Computed values

According to DFT (PBE), a 2D sheet of Nb1 Se2 has an E_vac − E_F of 4.91 eV. According to HSEsol, a 2D sheet of S1 Se1 W1 has a computed min. direct gap of 2.137 eV. At the PBE+SOC level, a 2D sheet of S1 Sc2 Se1 Te1 shows a harmonic mean of the directional hole effective masses of 0.158 m0. According to MACE-MPA-0 (machine-learned potential), Hf1 Mg1 O3 (space group R3c, no. 161) has an elastic stiffness constant C44 of 93.61 GPa, a VRH Poisson's ratio of 0.267, a longitudinal wave velocity of the polycrystalline aggregate of 6.277 km/s, a transverse elastic wave velocity in the polycrystal of 3.541 km/s and a θ_D from the mean sound velocity of 517.3 K. At the rev-vdW-DF2 level, W3MoSe8 (space group P-6m2) shows a lattice parameter along the a axis of 3.302 angstrom, a unit-cell edge length c of 26.16 angstrom, a crystallographic density D_x of 8.599 g/cm³, a mean nearest-neighbour (NN) spacing of 2.544 angstrom, a shortest W–neighbor distance in the first coordination shell of 2.546 angstrom and a largest W–ligand distance in the first coordination shell of 2.546 angstrom. According to DFT (LDA), Co3 Cu3 La2 (space group Pmmm, no. 47) (+1.2% isotropic strain within the (001) plane) has a volume of 14.7 Å³/atom. According to DFT (PBEsol), Cr3 N7 Zr4 (space group C2/m, no. 12) (uniaxially strained by -3% along [100], zero transverse strain) has a mean nearest-neighbour (NN) spacing of 2.074 angstrom, a shortest Zr–neighbor distance in the first coordination shell of 2.151 angstrom and a largest Zr–ligand distance in the first coordination shell of 2.275 angstrom. At the MACE-MPA-0 (machine-learned potential) level, Bi1 O6 Sr2 Ti1 (space group P4/mmm, no. 123) shows a G_VRH of 71.75 GPa, a VRH-averaged elastic modulus E of 180.8 GPa, an elastic stiffness constant C11 of 255.2 GPa, an elastic stiffness constant C12 of 57.36 GPa, an elastic stiffness constant C13 of 57.98 GPa and an elastic stiffness constant C33 of 275.4 GPa. According to DFT (LDA), MoV3Se8 (space group C2/m) has a formation energy per atom of -0.61 eV atom⁻¹. At the MACE-MPA-0+D3(BJ) (machine-learned potential) level, As1 B2 N1 (space group P4̄m2, no. 115) (+0.5% isotropic strain within the (110) plane) (remark: doubtful: it relaxed to a cell whose proportions differ from the given one's by over 8%; without LO-TO splitting) shows a highest Γ-point phonon frequency of 782 cm^-1. At the GFN1-xTB (tight binding) level, Nb1 S3 Se1 W1 (space group P3m1, no. 156) shows a lowest zone-center optical phonon frequency (negative if imaginary) of 12.70 cm^-1. According to GFN1-xTB (tight binding), C5 Si4 Ti1 (space group I4̄m2, no. 119) has a volume of 11.3 Å³/atom. According to DFT (PBE), B1 Pt3 Sc1 (space group Pm3̄m, no. 221) has a volume of 15.4 Å³/atom. According to SevenNet-0 (machine-learned potential), In3Ag5 (space group Pm) (remark: without LO-TO splitting) has a highest Γ-point phonon frequency of 135 cm^-1. According to MACE-MPA-0 (machine-learned potential), Bi3 Ga2 In2 Sb1 (space group Pm, no. 6) has a formation energy per atom of 0.01 eV atom⁻¹. At the MACE-MPA-0 (machine-learned potential) level, C1 Hf1 N1 Zr1 (space group P2₁/m, no. 11) shows a lowest zone-center optical phonon frequency (negative if imaginary) of 109.0 cm^-1. According to SevenNet-0 (machine-learned potential), Al1 Sb1 (space group F4̄3m, no. 216) ((001)-plane biaxial strain: +3%, cell clamped out of plane) has an energy relative to the unstrained structure of 17.13 meV/atom and a half-trace of the in-plane stress tensor (compression negative) of 2.845 GPa. According to optB88-vdW, Cr (space group Im-3m) (remark: doubtful) has a compression modulus of 275 GPa. Measurements on it find a bulk modulus of 162.79 GPa (298 K). According to GLLB-SC, PbZrO2Se (space group P4mm) (remark: doubtful) has an effective mass of electrons of 0.65 m0. At the DFT (LDA) level, TiWSi2 (space group Pmm2) shows a volume of 14.1 Å³/atom. According to DFT (PBEsol), Mn1 Se2 Zn1 (space group P3m1, no. 156) (-1.6% isotropic strain within the (112̄0) plane) has a volume of 23.2 Å³/atom. According to revPBE, B2 CoFe has a density of states N(E) averaged over approximately E_F ± 0.2 eV of 0.693 states/eV per atom, a ⟨v_F⟩ of 3.998 10⁵ m/s, a spin polarization near the Fermi level of -56.51 % and a max. atomic spin moment m_s of 2.797 μB. Measurements on it find an ordered moment of 3 μB (B2, for Fe, ordered alloy, approximate value, polarised neutron diffraction). At the revTPSS level, Hg1 Pb3 Se1 Te3 (space group R3m, no. 160) (remark: doubtful: it includes the strain energy of another functional's geometry) shows a formation energy per atom of -0.16 eV atom⁻¹. According to SevenNet-l3i5 (machine-learned potential), Hf1 N4 Ti1 Zr2 (space group Pmm2, no. 25) (Pmm2 configuration, 46% heteroatomic pairs) has an energy relative to the Pmm2 ordering with 62% unlike pairs of -10.95 meV/atom. According to DFT (PBEsol), AlGa5N6 (space group Cm) has an effective mass of electrons of 0.20 m0. According to PBE+D3(BJ), Cl4 Zr1 (space group P2/c, no. 13) ([100] axis strained uniaxially by -2%) has a largest Cl–ligand distance in the first coordination shell of 2.681 angstrom and a strain averaged over the two transverse directions of 0.680 %. According to EAM (force field), Ti1 W1 (space group Cmmm, no. 65) (+2% isotropic strain within the (001) plane) has a lowest zone-center optical phonon frequency (negative if imaginary) of 96.72 cm^-1. According to revPBE, Fe1 N1 (space group I4/mmm, no. 139) has a density of states N(E) averaged over approximately E_F ± 0.4 eV of 1.091 states/eV per atom and a max. atomic spin moment m_s of 2.055 μB. At the MACE-MPA-0 (machine-learned potential) level, Nb (space group Im3̄m, no. 229) shows an elastic stiffness constant C11 of 233.4 GPa, an elastic stiffness constant C12 of 120.2 GPa and an elastic stiffness constant C44 of -16.70 GPa. In the lab, it shows a C11 of 247 GPa (bcc), a C12 of 134.5 GPa (bcc, single crystal, 300 K, adiabatic) and a C44 of 28.7 GPa (bcc, 298 K). According to MACE-MPA-0 (machine-learned potential), Ge1 N2 O1 Si1 (space group P2₁, no. 4) (+1.5% isotropic strain within the (010) plane) has an energy relative to the unstrained structure of 4.229 meV/atom and a half-trace of the in-plane stress tensor (compression negative) of 3.450 GPa. At the PET-OMat-S (machine-learned potential) level, cubic PbHfO₃ shows a G_VRH of 87.43 GPa, a VRH-averaged elastic modulus E of 223.1 GPa, an elastic stiffness constant C11 of 321.1 GPa, an elastic stiffness constant C12 of 88.58 GPa, an elastic stiffness constant C44 of 72.16 GPa and a VRH Poisson's ratio of 0.276. At the DFT (PBE) level, Al3 Ni1 Ru2 (space group Pmmm, no. 47) ([100] axis strained uniaxially by +1.5%) shows a lattice parameter along the a axis of 3.079 angstrom, a b-axis lattice constant of 4.131 angstrom, a unit-cell edge length c of 12.44 angstrom, a crystallographic density D_x of 7.176 g/cm³, a mean nearest-neighbour (NN) spacing of 2.546 angstrom and a shortest Ru–neighbor distance in the first coordination shell of 2.508 angstrom.